Calculated properties

compound  system  theory  remark  result
the gas-phase dissociative ionization e⁻ + GaMeF → GaF + CH3⁺ + 2 e⁻  -  B2GP-PLYP-D3(BJ)//ωB97X-D3(BJ)  not checked against measurements  0 K thermochemical limit for the reaction 10.48 eV
reaction RhCp(CO)2(g) + AlI3(g) + 1/2 H2(g) → RhAl(s) + CpH(g) + 2 CO(g) + 3/2 I2(g)  -  r2SCAN+rVV10//rev-vdW-DF2  this method missed its lab check, putting depositions too far uphill  E_elec(products) − E_elec(reactants) 2.13 eV; reaction free energy at 200 °C with each gas at 1 bar 0.85 eV; reaction free energy at 300 °C with each gas at 1 bar 0.60 eV; reaction free energy at 400 °C with each gas at 1 bar 0.35 eV
magnesium oxide  Mg vacancy, charge +1, spin 3/2, about C2v symmetry, nucleus: O with 6 Mg at 2.07 to 2.14 Å, 2.94 Å from the atom with the most spin, mean of 8 alike  PBEsol on HSE06 geometries  HSE06, which gave the structure, may spread the hole too far  ¹⁷O isotropic hyperfine coupling constant -0.36 MHz; ¹⁷O dipolar hyperfine coupling T (A∥ = a_iso + 2T) -1.87 MHz; oxygen-17 quadrupole coupling constant (QCC) -0.59 MHz; Voronoi spin population of the atom 0.040 electrons
SiF₃ adsorbate on Rh(211)  -  rev-vdW-DF2  -  net atoms-in-molecules (AIM) charge of the adsorbate 0.09 e; Δφ on adsorption at 1.07 nm² per adsorbate 0.59 eV; highest harmonic wavenumber of the adsorbate 839 1/cm
aqueous-phase hydrolysis of the Ga-Sb linkage by H₃O⁺ in the Ga(OH)₂(H₂O)-SbH₂ cluster representing GaSb  explicit solvation by 3 extra waters, 1 molar etchant, hydrolytic mechanism  r2SCAN-D4/SMD//B3LYP-D4  this method missed its lab check; the change with temperature is unreliable; the metal has fewer neighbors than in many solids, so may react far more easily than its film; the metal may hold too few waters; ωB97M-V's barriers on metals are below measured ones  log10 of the pseudo-first-order Eyring rate constant per bond in s⁻¹ at 80 °C and 1 mol/L etchant -0.1; log10 of the pseudo-first-order Eyring rate constant per bond in s⁻¹ at 160 °C and 1 mol/L etchant 1.3
amorphous InGaZnO_x (In/Ga/Zn molar ratio 5/1/6)  In atom (neighbours O at 2.09, 2.10, 2.12, 2.15 and 2.28 Å; nearest metal Zn at 3.01 Å; 4.16 Å from the defect) at interstitial H (charge 0; as H on metal; nearest metals Zn at 1.8 Å, Zn at 1.9 Å, In at 2.1 Å, Zn at 2.1 Å and In at 3.2 Å)  r2SCAN  a learned potential made the glass; the structure isn't a minimum in HSE06; this method's Ga and In couplings were 30 to 70% too small in two measured radicals; the isotropic part lacks core polarization; this form is never the stable one in HSE06  A_iso(¹¹⁵In) -50.6 MHz; ¹¹⁵In hyperfine coupling tensor principal component (smallest in magnitude) -43.0 MHz; principal value of A(¹¹⁵In) with the second-largest magnitude -53.3 MHz; ¹¹⁵In hyperfine interaction along the principal axis of strongest coupling -55.4 MHz
the product complex of the gas-phase silylation Mo(CH2CHCH2)Cp(CO)2 + SiH4 → Mo(SiH3)Cp(CO)2 + CH3CHCH2  singlet  PBE0-D3(BJ)//ωB97X-D3(BJ)  not checked against measurements  ΔH(298 K) relative to separated reactants -23.3 kJ/mol
rhombohedral (R3m) InGaZnO₄ in which 4% of the Zn is replaced by Al ([Al] = 4.9×10²⁰ cm⁻³)  Ga/Zn layer-ordered crystal, periodic neutral dopants, pristine r2SCAN cell, no SOC  r2SCAN  not checked against measurements  band velocity at E_F normalised to the undoped value after correction for band folding by the dopant array 1; Fermi-surface spectral weight of the unfolded band 99 %; site-projected band weight on Al (Fermi surface) 0.2 %; band weight on replaced host atom (undoped, at FS) 0.3 %